DFT results

r²SCAN gives RbYP<sub>2</sub>O<sub>7</sub> in No. 14 a net magnetic moment of 0.00 μB per atom.
r²SCAN predicts that HfNbGaC in No. 186 has a net magnetic moment of 0.00 μB per atom.
r²SCAN predicts that Nb<sub>6</sub>Co<sub>7</sub> mu phase (remark: the magnetic order is undecided) has a net magnetic moment of 0.00 μB per atom.
r²SCAN predicts that monoclinic LiYO2 in P21/c has a net magnetic moment of 0.00 μB per atom.
r²SCAN predicts that MgB in No. 166 has a net magnetic moment of 0.00 μB per atom.
r²SCAN gives TiZn<sub>3</sub>Ga<sub>3</sub> in No. 65 a net magnetic moment of 0.00 μB per atom.
r²SCAN predicts that FeB-type YCu in No. 62 has a net magnetic moment of 0.00 μB per atom.
optB86b-vdW gives AsTeSe<sub>4</sub> in No. 12 a net magnetic moment of 0.00 μB per atom.